{"formula": "Mo2C", "sg": "Pbcn", "case": "interstitial Ir", "xc": "r2SCAN", "remark": "not checked against measurements; a lower, disordered structure isn't counted", "solution energy of Ir relative to bulk Ir [eV]": 5.54}
{"formula": "ZnO in the flat-layer P6_3/mmc-type hexagonal structure (planarity imposed), 25% of cation sites occupied by Be", "case": "clamped to the wurtzite phase's (0001) plane at +2% biaxial strain, one quasi-random Zn36Be12O48 cell", "xc": "HSE06 on r2SCAN+rVV10 geometries", "remark": "not checked against measurements", "valence band offset (this phase's VBM minus the wurtzite film's, aligned on the anions) [eV]": 0.06, "conduction band minimum relative to that of the wurtzite film, aligned at the anions [eV]": 0.18}
{"formula": "anatase TiO2", "sg": "I41/amd, #141", "case": "cobalt on the titanium site, charge +2, spin 3/2, about C1 symmetry, nucleus: Ti with 6 O at 1.86 to 2.32 Å, 3.13 Å from the atom with the most spin", "xc": "r2SCAN on HSE06 geometries", "remark": "hardly checked against measurements for such a metal; a lower, rearranged state exists; in a test radical the isotropic part was over 25% off the all-electron value", "A_iso(⁴⁷Ti) [MHz]": 1.43, "dipolar hyperfine constant T for ⁴⁷Ti (A∥ = a_iso + 2T) [MHz]": -0.08}
{"formula": "vacancy-mediated diffusion of substitutional Mo paired with a vacancy on the Al sublattice along the Σ3 (111)[1-10] symmetric tilt boundary of CsCl-type IrAl", "xc": "RPBE", "remark": "not checked against measurements; not relaxed in its magnetic state", "lowest-direction migration energy relative to bulk [eV]": -1.52, "migration barrier in the easiest direction minus the bulk's, plus the segregation energy [eV]": -2.24}
{"formula": "alpha-Al2O3", "sg": "R-3c", "case": "Cl on O's site next to Ge on Al's site, charge +1, spin 1/2, about C1 symmetry, nucleus: O with 3 Al at 1.86 to 1.98 Å and 1 Ge at 1.95 Å, 1.95 Å from the atom with the most spin", "xc": "PBEsol on HSE06 geometries", "remark": "this charge is never the stable one; the sign means little, as η is near 1", "oxygen-17 quadrupole coupling constant (QCC) [MHz]": 2.49}
{"formula": "gaseous dmap", "case": "name: 1-dimethylamino-2-propoxyl radical", "xc": "r2SCAN-D4//ωB97X-D3(BJ)", "remark": "not checked against measurements", "adiabatic ionization potential with rearrangement of the cation [eV]": 4.63}
{"formula": "TaAl3", "sg": "I4/mmm, #139", "case": "D022 structure, under a constant hydrostatic tension of 2 GPa, in tension along [001], other stresses relaxed, stress and strain counted from the hydrostatic state", "xc": "r2SCAN", "remark": "past the first instability in r2SCAN", "enthalpy change ΔH at a tensile strain of 15% [meV atom⁻¹]": 234.1, "enthalpy change ΔH at a tensile strain of 17.5% [meV atom⁻¹]": 302.4, "enthalpy change ΔH at a tensile strain of 20% [meV atom⁻¹]": 374.1, "enthalpy change ΔH at a tensile strain of 22.5% [meV atom⁻¹]": 447.7, "enthalpy change ΔH at a tensile strain of 25% [meV atom⁻¹]": 521.8, "enthalpy change ΔH at a tensile strain of 27.5% [meV atom⁻¹]": 595.4}
{"formula": "amorphous Ga-Zn-O with Ga:Zn = 5:1", "case": "O atom (neighbours Ga at 1.85 Å (which has 4 O), Ga at 1.85 Å (4 O), Zn at 1.99 Å (5 O)), defect-free, quenched sample 6", "xc": "LAK ΔSCF on r2SCAN geometries", "remark": "not checked against measurements; a learned potential made the glass", "O 1s core-level binding energy shift relative to the O average in the defect-free film [eV]": -0.01}
{"formula": "lone Nb ad-atom on Ru(10-10)", "xc": "PBEsol", "nearest-neighbour distance to Ru at the preferred adsorption site [Å]": 2.47, "vertical adatom height in the most favourable adsorption site, referenced to the clean surface's outermost atom [Å]": 1.40, "Bader charge at the lowest-energy site [e]": 0.85, "unsigned Hirshfeld spin moment of the adatom in its ground-state adsorption site [μB]": 0.00}
{"formula": "amorphous 4:1:1 indium-gallium-zinc oxide", "case": "Ga atom (bonded to 4 O; 3.96 Å from the defect) at an O vacancy (charge 0; the missing O was bonded to 3 In and 1 Zn; nearest metals In at 1.9 Å, In at 2.2 Å, Zn at 2.5 Å, In at 2.6 Å and Ga at 3.2 Å)", "xc": "LAK on r2SCAN geometries", "remark": "such values missed their lab check; a learned potential made the glass", "⁷¹Ga quadrupole coupling constant (C_Q) [MHz]": 22.3}
{"formula": "α-cristobalite SiO2(101) with a single-silanol density of 4.9 nm⁻²", "case": "band of the bend of OH bonded to B (mixed with the B-O stretch of OH bonded to B; the 2nd highest in wavenumber of 3 such; one mode per cell) at the reacting site before the step B-O-H* + Hf(NMe2)4 → B-O-Hf(NMe2)3* + HNMe2 (earlier: BCl3 binds at O-H and loses Cl as HCl, then H2O replaces the grafted group's Cl with OH, releasing HCl (twice)), 1.6 nm² cell", "xc": "rev-vdW-DF2", "remark": "such values missed their lab check in r2SCAN+rVV10", "harmonic frequency [cm^-1]": 1017}
{"formula": "reactant complex of the gas-phase oxidative addition Rh(MeCp) + CH4 → RhH(MeCp)(CH3)", "case": "triplet", "xc": "ωB97M-V//ωB97X-D3(BJ)", "remark": "not checked against measurements", "H(298 K) − ΣH(free reactants, 298 K) [kJ/mol]": -38.3}
{"formula": "reaction TaH3Cp2* → TaH3(Cp)* + (Cp)* on N-terminated ε-TaN(10-11)", "xc": "harmonic transition-state theory on rev-vdW-DF2", "remark": "this method missed its lab check on barriers; it probably has a faster way to split", "log10(k_rev/s⁻¹) at 300 °C, per site at unit coverages": -8.5, "log10 of the fraction of gas-phase collisions with the surface that lead to reaction at 300 °C": 0.0}
{"formula": "SrO", "sg": "Fm-3m, #225", "case": "(210) cleavage, cut between atomic planes 1.15 Å apart, with Sr and O outermost on both sides", "xc": "r2SCAN+rVV10 on r2SCAN geometries", "remark": "not checked against measurements", "unrelaxed cleavage energy (total for both faces) [J/m2]": 2.68, "ideal cleavage strength (rigid separation, estimated at the opening where the r2SCAN stress peaks) [GPa]": 14.5}
{"formula": "AlN", "case": "magnesium on the aluminum site adjacent to sulfur on the nitrogen site, charge 0, atom: Al with 3 N at 1.85 to 1.87 Å and 1 S at 2.19 Å, 2.2 Å from the defect", "xc": "PBEsol ΔSCF on r2SCAN geometries", "remark": "such values missed their lab check, which had only other elements", "Al 2p core-level binding energy shift from the defect-free crystal [eV]": 0.18}
{"formula": "3-atom Mo cluster on bare β-Si3N4(0001)", "case": "lowest form found, unreacted with the surface", "xc": "r2SCAN+rVV10", "remark": "this method missed its lab check; the intact adatom is only metastable; the surface is metastable, as it has a lower form", "energy per atom to break the cluster up completely into isolated adatoms on the surface [eV]": 0.04}